Simulation summary

| crystal | case | theory | remark | result |
|---|---|---|---|---|
| reaction Ir(C2H4)2(Cp)* → Ir(C2H4)(Cp)* + C2H4* on Ir(211) | - | harmonic transition-state theory on optB88-vdW//rev-vdW-DF2 | the same calculation in rev-vdW-DF2 missed its lab check on barriers; it probably has a faster way to split | log10 of the forward rate constant in s⁻¹ at 200 °C 9.6; log10 of the forward rate constant in s⁻¹ at 300 °C 10.4; log10 of the forward rate constant in s⁻¹ at 400 °C 11.0; lg(k_rev/s⁻¹) at 300 °C, site-normalised, unit coverages -6.1; log₁₀ of the surface reaction probability per collision from the gas phase at 300 °C 0.0 |
| bare InP (110) surface | reaction SiH4(g) → SiH3* + H* (dissociative adsorption; SiH3 goes to the P atom and H to the In atom) at two top atoms that surface each other across a trough (bare In and bare P), 1.47 nm² cell | r²SCAN+rVV10 | - | TS bond length of the new Si-P bond 2.35 Å; TS bond length of the new H-In bond 1.83 Å; saddle-point distance R(Si···H) of the bond broken in the reaction 2.04 Å |
| amorphous-phase InGaZnO4 | Ga atom (with a share of the trapped electrons; neighbours O at 1.92, 1.93, 1.95 and 2.02 Å; nearest metal Zn at 3.07 Å; 1.85 Å from the defect) at an O vacancy (charge 0; the missing O was bonded to 3 In and 1 Ga; nearest metals Ga at 1.8 Å, In at 2.0 Å, In at 2.3 Å, In at 2.6 Å and Ga at 3.6 Å) | LAK on r²SCAN geometries | such values missed their lab check; a learned potential made the glass; it may ionize in a larger cell; the sign means little, as η is near 1 | NQCC C_Q for Ga-71 14.7 MHz; ηQ 0.76 |
| splitting of the silicon–nitrogen bond of Si(OH)2-NH in the Si(OH)2NH(SiH2NH)3 ring, a molecular model of silicon nitride, on reaction with H3PO4 in water | 3 further explicit waters, etchant at 1 mol/L, associative path | ωB97M-V/C-PCM//B3LYP-D4 | this method missed its lab check | G(reactant complex) − G(separated reactants) at 25 °C 16.6 kJ mol⁻¹; ΔG‡(TS1) vs. separated reactants (Si–O formation, 25 °C) 37.7 kJ mol⁻¹; G(adduct intermediate) − G(separated reactants) at 25 °C 2.4 kJ mol⁻¹; G(TS2) − G(separated reactants) for the Si–N bond-breaking step at 25 °C 18.3 kJ mol⁻¹; G(product complex) − G(separated reactants) at 25 °C -41.0 kJ mol⁻¹ |
| Mg/V co-substituted wurtzite AlN with cation-site fractions of 16.7% Mg and 8.33% V | stress-free, one quasi-random Al36Mg8V4N48 cell | r²SCAN+rVV10 | - | mass per unit volume 3.276 g/cm^3; effective polar phonon wavenumber perpendicular to c 620 1/cm; effective polar phonon frequency along c 568 1/cm |
| isolated K⁰–K⁰ atom pair | lowest electronic state found, head-on collision, by centre-of-mass energy | scalar-relativistic CCSD(T) | not checked against measurements | r_min(E = 1 eV) 2.414 Å; r_min(E = 3 eV) 2.082 Å; r_min(E = 10 eV) 1.716 Å; r_min(E = 30 eV) 1.374 Å; r_min(E = 100 eV) 0.994 Å; r_min(E = 300 eV) 0.729 Å |
| gaseous Ru(NH2)2 | name: diamidoruthenium | r²SCAN-D4//ωB97X-D3(BJ) | not checked against measurements; a ground state's spin is unsure | IP_vert 7.44 eV; adiabatic ionization potential 7.25 eV; electron affinity at the fixed neutral geometry 0.58 eV |
| hydroxylated m-ZrO2(-111) with 4.5 bridging OH/nm² | reaction O-H* + HfCl4 → O-HfCl3* + HCl at a full inhibitor layer of bis(dimethylamino)dimethylsilane (bound by SiMe2(NMe2)2 + H* → SiC4H12N* + C2H7N; 2.3 per nm²), less one molecule per cell,, 1.33 nm² cell | r²SCAN+rVV10 | - | partial charge of the reacting O atom at the transition state from Bader analysis -1.25 e; partial charge of the reacting H atom at the transition state from Bader analysis 0.46 e; partial charge of the reacting Hf atom at the transition state from Bader analysis 2.52 e; partial charge of the reacting Cl atom at the transition state from Bader analysis -0.54 e |
| the gas-phase dissociation c-C4H2F6 → C4HF6 (SMILES FC1(F)[CH]C(F)(F)C1(F)F) + H | parent molecule: 1,1,2,2,3,3-hexafluorocyclobutane | r²SCAN-D4//ωB97X-D3(BJ) | not checked against measurements | BDE at 0 K 4.18 eV |
| wurtzite BeO | Hf-for-Be substitution (Hf_Be) | DFT-r2SCAN | the spin is unsure | m_loc(Hf), q = +1, PAW-sphere projection 0.68 μ_B; m_loc(Hf), q = 0, PAW-sphere projection 1.23 μ_B; m_loc(Hf), q = -1, PAW-sphere projection 0.57 μ_B; m_loc(Hf), q = -3, PAW-sphere projection 0.40 μ_B |
| amorphous oxide with a metal composition of In:Ga:Zn = 2:1:2 | O atom (bonded to 2 In and 1 Zn; 3.57 Å from the defect) at an O vacancy holding one H (charge +1; as H on metal; the missing O was bonded to 3 In and 1 Zn; nearest metals Zn at 1.8 Å, In at 2.2 Å, In at 2.4 Å, In at 2.6 Å and In at 3.2 Å) | DFT-r2SCAN | not checked against measurements; a learned potential made the glass; without the cell's charged background, about 0.2 eV higher per unit of positive charge; with the core hole its sign may differ | initial-state chemical shift of the O 1s binding energy from its mean in the defect-free film -0.13 eV; O 1s binding energy shift in the initial-state approximation, relative to the same atom without the defect 0.08 eV |
| amorphous In-Ga-Zn oxide (In:Ga:Zn = 5:1:6) | In atom (neighbours O at 2.10, 2.11, 2.18, 2.19 and 2.26 Å; nearest metal Ga at 3.17 Å; 5.65 Å from the defect) at an O vacancy (charge +1; the missing O was bonded to 1 In and 3 Zn; nearest metals In at 2.0 Å, Zn at 2.4 Å, Zn at 2.5 Å, Zn at 2.7 Å and Zn at 3.7 Å) | LAK on r²SCAN geometries | a learned potential made the glass; this form is never the stable one in HSE06 | s-projected atomic spin population (PAW sphere) 0.003 electrons; p-orbital spin population in the atom's PAW sphere 0.003 electrons; l = 2 spin population in the atom's PAW augmentation sphere 0.001 electrons |
| a single Mn adatom on W(110) | - | transition-state theory on RPBE with r²SCAN+rVV10's prefactor | the same calculation in r2SCAN+rVV10 missed its lab check on barriers | site-to-site jump frequency per path along the easiest direction at 25 °C 4.6e+06 s⁻¹; site-to-site jump frequency per path along the easiest direction at 100 °C 6.5e+07 s⁻¹; site-to-site jump frequency per path along the easiest direction at 250 °C 1.3e+09 s⁻¹; site-to-site jump frequency per path along the easiest direction at 400 °C 7.1e+09 s⁻¹ |
| amorphous oxide with a metal composition of In:Ga:Zn = 5:1:3 | In atom (bonded to 5 O; 3.51 Å from the defect) at interstitial H (charge +1; as a hydroxyl; nearest metals Zn at 2.4 Å, In at 2.6 Å, Ga at 2.6 Å, In at 2.8 Å and In at 3.1 Å) | LAK on r²SCAN geometries | such values missed their lab check, which had only other elements; a learned potential made the glass | quadrupole coupling constant C_Q of ¹¹⁵In -164 MHz |
| CH3CH(CH3)OH adsorbed on Ru(0001) in the presence of 1.3 preadsorbed ethylbenzene molecules per nm² | 1.59 nm² cell, PhEt: ethylbenzene | r²SCAN+rVV10//rev-vdW-DF2 | the same calculation in rev-vdW-DF2 missed its lab check on clean surfaces; the clean surface's cell may differ in width | adsorption energy relative to that on the clean surface (positive = destabilized) 0.17 eV |
| amorphous SiO_x network with stoichiometry x = 1.75 (represented by Si40O70) | one Ar atom, at one cell's bottleneck, in a ring of 7 Si and 6 O atoms, centred 2.17 Å from the nearest atom of the undisturbed glass, closest contact Ar to O 2.62 Å | r²SCAN+rVV10 | the glass is a bond-switching model | hop length 6.3 Å; maximum net host-atom displacement Δr_max for the jump 0.1 Å; saddle-point energy of that single hop relative to its higher-energy endpoint (lower-precision settings) 1.53 eV; single-hop migration barrier from the deeper site (coarser settings) 1.71 eV |
| the aqueous reaction SiF(SiH3)3 + H2O → HF + Si(OH)(SiH3)3 | undissociated molecules at 1 mol/L in pure water, no explicit solvent | ωB97M-V/SMD//B3LYP-D4 | checked against only a few measurements; the continuum hydrates HF too weakly | ΔG of reaction (25 °C) 31.5 kJ mol⁻¹; electronic energy of reaction 39.8 kJ mol⁻¹ |
| the aqueous reaction SiH2F(GeH3) + H2O2 → H2O + SiHF(OH)(GeH3) | undissociated molecules at 1 mol/L in pure water, no explicit solvent | ωB97M-V/C-PCM//B3LYP-D4 | checked against only a few measurements | ΔG of reaction (25 °C) -437.3 kJ mol⁻¹ |
| bare Pt(111) | reaction EtOH → C2H5O* + H* (by C-H scission; EtOH = ethanol), 1.07 nm² cell | r²SCAN+rVV10 | its electronic state is in doubt | C–H separation at the saddle point for the bond that breaks 1.54 Å; minimum possible magnitude of the transition state's imaginary frequency 811 1/cm; ZPE contribution to the energy of the transition state measured from the separated reactants -0.14 eV |
| Cl at the coincidence interface of Cu(111) with Al-terminated wurtzite AlN(0001) | substituting for Cu 1.3 Å from the interface plane, one solute atom per 0.72 nm², matched at 13:9 surface cells, rotated by 13.9°, AlN strained by -2.2% and -2.2% | DFT-r2SCAN | not checked against measurements; an idealized interface, with no sites tried inside the AlN | dopant or impurity segregation energy, bulk Cu substitutional site as zero (negative if trapped) -1.88 eV |
| gaseous Cu(hfac)(vtms) | 10 Pa in 100 Pa of N2, hfac: hexafluoroacetylacetonate, vtms: vinyltrimethylsilane, SiC5H12 | unimolecular rate theory on ωB97M(2)//PBE0-D3(BJ) | the same calculation in ωB97M-V missed its lab check on main-group rates | upper bound on the total one-step unimolecular decomposition rate constant, as log10(k/s⁻¹), at 100 °C -7.9; upper bound on the total one-step unimolecular decomposition rate constant, as log10(k/s⁻¹), at 200 °C -2.0; upper bound on the total one-step unimolecular decomposition rate constant, as log10(k/s⁻¹), at 300 °C 1.8; upper bound on the total one-step unimolecular decomposition rate constant, as log10(k/s⁻¹), at 400 °C 4.5; temperature at which the maximum estimate of the total one-step unimolecular dissociation rate reaches 0.01 s⁻¹ 200 °C |
| Si0.5Ge0.5(100)-(2×1), with one H on each dimer atom | tetrakis(dimethylamido)hafnium adsorbed, 1.22 nm² cell, gas at 10 Pa | transition-state theory on r²SCAN+rVV10 | not checked against measurements; one random arrangement of the alloy | log10 of the equilibrium fractional coverage of the molecular (non-dissociated) precursor state at 250 °C, ignoring its reactions -9.2 |
| Si | substitutional Zn complexed with the F interstitial (Zn_Si–F_i), charge +1, C1 symmetry, local vibrational mode: the only one, mainly a stretch of Si-F | PBEsol at r²SCAN's lattice | - | harmonic mode frequency ω (64-site supercell, Brillouin zone sampled at one point) 711 1/cm |
| missing oxygen atom in amorphous In-Zn oxide with an In-to-Zn atomic ratio of 1:3 | mean over O sites bonded to 1 In + 3 Zn | DFT-r2SCAN | a learned potential made the glass; not checked against measurements | energy relative to the average O site, charge +2 -0.03 eV |